First-principles data

Within transition-state theory on optB88-vdW//r²SCAN+rVV10, the reaction MoF6 → MoF6* (between the inhibitors) at a full inhibitor layer of butylphosphonic acid (bound by BuPO3H2 → PC4H10O3* + ½ H2; 5.6 per nm²), less one molecule per cell, on clean TiN(100) surface (1.78 nm² surface unit cell, gas-phase pressure of 10 Pa) (remark: not checked against measurements; from a constrained structure, not a true saddle; the adsorbed precursor is ionized, so this holds only at about one per cell; the top may be a constrained point on the way into the layer; with estimated vibrations) is found to have a log10 of the net rate per site in s⁻¹ at 250 °C, ignoring competing reactions of 4.2, a log10 of the net rate per site in s⁻¹ at 400 °C, ignoring competing reactions of 4.1 and a log10 of the net rate per site in s⁻¹ at 550 °C, ignoring competing reactions of 3.1.
The reaction [C2H3O2]* + RuCpEt(CO)2 → [C2H3O2]Ru(C5H5)Et(CO)* + CO (RuCpEt(CO)2 = dicarbonyl(cyclopentadienyl)(ethyl)ruthenium) at a full inhibitor layer of acetic acid (bound by AcOH + NH2* → C2H3O2* + NH3; 4.3 per nm²) on amorphous Si3N4 with 4.3 NH2 and 4.3 NH per nm² (1.16 nm² cell, gas at 10 Pa) was studied in transition-state theory on r²SCAN+rVV10 (remark: not checked against measurements; from a constrained structure, not a true saddle; its edge-sharing tetrahedra may be unusually reactive; one patch of a glass that a learned potential made; the separated products may be too high; the slab has a lower form; with estimated vibrations), where its log10 of the net rate per site in s⁻¹ at 150 °C, ignoring competing reactions equals -21.7, its log10 of the net rate per site in s⁻¹ at 250 °C, ignoring competing reactions equals -18.3 and its log10 of the net rate per site in s⁻¹ at 350 °C, ignoring competing reactions equals -15.9.
Within transition-state theory on rev-vdW-DF2//r²SCAN+rVV10, the reaction [C6H15O3Si]* + HfCp(NMe2)3 → NMe2* + [C6H15O3Si]Hf(C5H5)(NMe2)2* (HfCp(NMe2)3 = (cyclopentadienyl)tris(dimethylamido)hafnium) at a full inhibitor layer of trimethoxy(propyl)silane (bound by Si(nPr)(OMe)3 → SiC6H15O3* + ½ H2; 1.9 per nm²) on bare (0001) face of ruthenium (1.57 nm² surface unit cell, gas-phase pressure of 10 Pa) (remark: not checked against measurements; an unconfirmed saddle; the product can fall back, so it assumes a further step that takes 1 s; with estimated vibrations) is found to have a log10 of the net rate per site in s⁻¹ at 150 °C, ignoring competing reactions of -29.6, a log10 of the net rate per site in s⁻¹ at 250 °C, ignoring competing reactions of -26.4 and a log10 of the net rate per site in s⁻¹ at 350 °C, ignoring competing reactions of -25.4.
The reaction [CH3O3S]* + MoCl5 → Cl* + [CH3O3S]MoCl4 at a full inhibitor layer of methanesulfonic acid (bound by MeSO3H + OH* → CH3SO3* + H2O; 3.4 per nm²) on amorphous SiO₂ with 4.1 OH/nm² (1.45 nm² surface unit cell, gas-phase pressure of 10 Pa) was studied in transition-state theory on optB88-vdW//r²SCAN+rVV10 (remark: not checked against measurements; a structure isn't fully relaxed; from a constrained structure, not a true saddle; one patch of a glass that a learned potential made; the slab has a lower form; with estimated vibrations), where its log10 of the net rate per site in s⁻¹ at 250 °C, ignoring competing reactions equals -3.8, its log10 of the net rate per site in s⁻¹ at 400 °C, ignoring competing reactions equals -3.1 and its log10 of the net rate per site in s⁻¹ at 550 °C, ignoring competing reactions equals -2.6.
Within transition-state theory on optB88-vdW//r²SCAN+rVV10, the reaction HfCl4 → HfCl3* + Cl* at a full inhibitor layer of ethanol (bound by EtOH → C2H5O* + ½ H2; 4.7 per nm²) on bare Cu(111) (1.48 nm² cell, gas at 10 Pa) (remark: not checked against measurements; from a constrained structure, not a true saddle; includes a rearrangement of the surface; the inhibitors move aside, over an unknown barrier; the top may be a constrained point on the way into the layer; with estimated vibrations) is found to have a log10 of the net rate per site in s⁻¹ at 150 °C, ignoring competing reactions of 0.0, a log10 of the net rate per site in s⁻¹ at 250 °C, ignoring competing reactions of 0.2 and a log10 of the net rate per site in s⁻¹ at 350 °C, ignoring competing reactions of 0.5.
The reaction Hf(MeCp)2Me(OMe) → C14H19HfO* + H* (by C-H scission; Hf(MeCp)2Me(OMe) = methoxo(methyl)bis(methylcyclopentadienyl)hafnium) at a full inhibitor layer of butylphosphonic acid (bound by BuPO3H2 → PC4H10O3* + ½ H2; 5.4 per nm²) on bare (110) face of tungsten (1.48 nm² surface unit cell, gas-phase pressure of 10 Pa) was studied in transition-state theory on r²SCAN+rVV10 (remark: not checked against measurements; from a constrained structure, not a true saddle; the final products' energy is unknown; the inhibitors move aside, over an unknown barrier; with estimated vibrations), where its log10 of the net rate per site in s⁻¹ at 150 °C, ignoring competing reactions equals -87.7, its log10 of the net rate per site in s⁻¹ at 250 °C, ignoring competing reactions equals -71.8 and its log10 of the net rate per site in s⁻¹ at 350 °C, ignoring competing reactions equals -60.9.
The reaction Ru(tmm)(CO)3 → Ru(tmm)(CO)2* + CO (Ru(tmm)(CO)3 = tricarbonyl(trimethylenemethane)ruthenium) at a full inhibitor layer of trimethoxy(propyl)silane (bound by Si(nPr)(OMe)3 + H* → SiC5H13O2* + CH4O; 2.0 per nm²), less one molecule per cell, on amorphous WO3 with 4.1 OH per nm² (a model of tungsten's native oxide) (1.46 nm² cell, gas at 10 Pa) was studied in transition-state theory on optB88-vdW//r²SCAN+rVV10 (remark: not checked against measurements; a structure isn't fully relaxed; from a constrained structure, not a true saddle; one patch of a glass that a learned potential made; with estimated vibrations), where its log10 of the net rate per site in s⁻¹ at 150 °C, ignoring competing reactions equals -14.1, its log10 of the net rate per site in s⁻¹ at 250 °C, ignoring competing reactions equals -11.6 and its log10 of the net rate per site in s⁻¹ at 350 °C, ignoring competing reactions equals -9.8.
Within transition-state theory on r²SCAN+rVV10, the reaction aniline → NHPh* + H* (by N-H scission, opening one of the surface's Si-Si bonds) on H–Si(110) (every top-layer Si singly H-terminated) (1.25 nm² surface unit cell, gas-phase pressure of 10 Pa) (remark: this method missed its lab check on sticking probabilities; the product can fall back, so it assumes a further step that takes 1 s) is found to have a log10 of the net rate per site in s⁻¹ at 150 °C, ignoring competing reactions of -13.5, a log10 of the net rate per site in s⁻¹ at 250 °C, ignoring competing reactions of -12.4, a log10 of the net rate per site in s⁻¹ at 350 °C, ignoring competing reactions of -12.5 and a log10 of the net rate per site in s⁻¹ at 450 °C, ignoring competing reactions of -12.6.
The reaction N-H* + Hf(NMe2)4 → N-Hf(NMe2)3* + HNMe2 (Hf(NMe2)4 = tetrakis(dimethylamido)hafnium) on a-Si₂N₂O (NH₂: 1.7 nm⁻², OH: 3.4 nm⁻², NH: 3.4 nm⁻²) (1.18 nm² surface unit cell, gas-phase pressure of 10 Pa) was studied in transition-state theory on ωB97M-V//r²SCAN+rVV10 (remark: r2SCAN+rVV10 missed its lab check on sticking probabilities; crowded by its periodic images; its edge-sharing tetrahedra may be unusually reactive; one patch of a glass that a learned potential made; the adsorbed molecule has a nearly broken bond; the saddle may be that of another motion; the slab has a lower form; with estimated vibrations), where its log10 of the net rate per site in s⁻¹ at 150 °C, ignoring competing reactions equals 0.9, its log10 of the net rate per site in s⁻¹ at 250 °C, ignoring competing reactions equals -1.0, its log10 of the net rate per site in s⁻¹ at 350 °C, ignoring competing reactions equals -2.3 and its log10 of the net rate per site in s⁻¹ at 450 °C, ignoring competing reactions equals -3.3.
The reaction [CHO2]* + HfCl4 → Cl* + [CHO2]HfCl3* at a full inhibitor layer of HCOOH (bound by HCOOH + OH* → CHO2* + H2O; 6.7 per nm²), less one molecule per cell, on amorphous HfO₂ with 6.7 OH/nm² (1.19 nm² surface unit cell, gas-phase pressure of 10 Pa) was studied in transition-state theory on HSE06-D3(BJ)//r²SCAN+rVV10 (remark: not checked against measurements; from a constrained structure, not a true saddle; in the adsorbed product the ligand only bridges to the surface; one patch of a glass that a learned potential made; other bonds change too; the product can fall back, so it assumes a further step that takes 1 s; with estimated vibrations), where its log10 of the net rate per site in s⁻¹ at 150 °C, ignoring competing reactions equals -1.0, its log10 of the net rate per site in s⁻¹ at 250 °C, ignoring competing reactions equals -1.6 and its log10 of the net rate per site in s⁻¹ at 350 °C, ignoring competing reactions equals -3.5.
Within transition-state theory on optB88-vdW//r²SCAN+rVV10, the reaction [C4H9S]* + SiH3(NiPr2) → NiPr2* + [C4H9S]SiH3 (SiH3(NiPr2) = (diisopropylamino)silane) at a full inhibitor layer of butanethiol (bound by BuSH → C4H9S* + ½ H2; 5.9 per nm²), less one molecule per cell, on bare (110) face of molybdenum (1.54 nm² surface unit cell, gas-phase pressure of 10 Pa) (remark: not checked against measurements; from a constrained structure, not a true saddle; the final products' energy is unknown; with estimated vibrations) is found to have a log10 of the net rate per site in s⁻¹ at 150 °C, ignoring competing reactions of -45.0, a log10 of the net rate per site in s⁻¹ at 250 °C, ignoring competing reactions of -36.8 and a log10 of the net rate per site in s⁻¹ at 350 °C, ignoring competing reactions of -31.1.
The reaction HfCl4 → HfCl4* (between the inhibitors) at a full inhibitor layer of (dimethylamino)trimethylsilane (bound by SiMe3(NMe2) → SiC5H14N* + ½ H2; 2.0 per nm²) on bare (0001) face of cobalt (1.47 nm² surface unit cell, gas-phase pressure of 10 Pa) was studied in transition-state theory on rev-vdW-DF2//r²SCAN+rVV10 (remark: not checked against measurements; from a constrained structure, not a true saddle; the inhibitors move aside, over an unknown barrier; the product can fall back, so it assumes a further step that takes 1 s; the top may be a constrained point on the way into the layer; with estimated vibrations), where its log10 of the net rate per site in s⁻¹ at 150 °C, ignoring competing reactions equals 3.4, its log10 of the net rate per site in s⁻¹ at 250 °C, ignoring competing reactions equals 2.6 and its log10 of the net rate per site in s⁻¹ at 350 °C, ignoring competing reactions equals 0.3.
The reaction O-H* + MoO2Cl2 → O-MoO2Cl* + HCl at a full inhibitor layer of phenol (bound by phenol + OH* → C6H5O* + H2O; 3.6 per nm²), less one molecule per cell, on amorphous Al₂O₃ with 7.2 OH/nm² (1.11 nm² surface unit cell, gas-phase pressure of 10 Pa) was studied in transition-state theory on HSE06-D3(BJ)//r²SCAN+rVV10 (remark: not checked against measurements; one patch of a glass that a learned potential made; the slab has a lower form; with estimated vibrations), where its log10 of the net rate per site in s⁻¹ at 250 °C, ignoring competing reactions equals -0.1, its log10 of the net rate per site in s⁻¹ at 400 °C, ignoring competing reactions equals -0.3 and its log10 of the net rate per site in s⁻¹ at 550 °C, ignoring competing reactions equals -0.4.
The reaction [C4H9S]* + HfCl4 → Cl* + [C4H9S]HfCl3 at a full inhibitor layer of butanethiol (bound by BuSH + OH* → C4H9S* + H2O; 3.1 per nm²) on amorphous Ta₂O₅ with 4.7 OH/nm² (1.27 nm² surface unit cell, gas-phase pressure of 10 Pa) was studied in transition-state theory on r²SCAN+rVV10 (remark: not checked against measurements; a lower path may exist; from a constrained structure, not a true saddle; in the adsorbed product the ligand only bridges to the surface; one patch of a glass that a learned potential made; the product can fall back, so it assumes a further step that takes 1 s; the products lie above the transition state; the slab has a lower form; the top may be a constrained point on the way into the layer; with estimated vibrations), where its log10 of the net rate per site in s⁻¹ at 150 °C, ignoring competing reactions equals -7.2, its log10 of the net rate per site in s⁻¹ at 250 °C, ignoring competing reactions equals -2.4 and its log10 of the net rate per site in s⁻¹ at 350 °C, ignoring competing reactions equals 0.2.
The reaction Mo(CO)5* + H2 → Mo(CO)4(H2)* + CO on hydroxylated monoclinic ZrO2(-111), with 4.5 bridging OH per nm², carrying the product of Mo(CO)6 → Mo(CO)5* + CO (1.33 nm² surface unit cell, gas-phase pressure of 10 Pa) was studied in transition-state theory on ωB97M-V//r²SCAN+rVV10 (remark: not checked against measurements; the ligand could probably leave far faster unaided), where its log10 of the net rate per site in s⁻¹ at 150 °C, ignoring competing reactions equals -5.5, its log10 of the net rate per site in s⁻¹ at 250 °C, ignoring competing reactions equals -3.5, its log10 of the net rate per site in s⁻¹ at 350 °C, ignoring competing reactions equals -2.1 and its log10 of the net rate per site in s⁻¹ at 450 °C, ignoring competing reactions equals -1.1.
Within transition-state theory on HSE06-D3(BJ)//r²SCAN+rVV10, the reaction [C2H5O]* + Hf(NMe2)4 → NMe2* + [C2H5O]Hf(NMe2)3 (Hf(NMe2)4 = tetrakis(dimethylamido)hafnium) at a full inhibitor layer of ethanol (bound by EtOH + OH* → C2H5O* + H2O; 4.1 per nm²) on amorphous TiO₂ with 4.1 OH/nm² (1.46 nm² surface unit cell, gas-phase pressure of 10 Pa) (remark: not checked against measurements; no saddle was found; one patch of a glass that a learned potential made; the adsorbed product is only the whole precursor, with a bridging ligand; the products lie above the transition state; with estimated vibrations) is found to have a log10 of the net rate per site in s⁻¹ at 150 °C, ignoring competing reactions of 3.8, a log10 of the net rate per site in s⁻¹ at 250 °C, ignoring competing reactions of 3.8 and a log10 of the net rate per site in s⁻¹ at 350 °C, ignoring competing reactions of 3.7.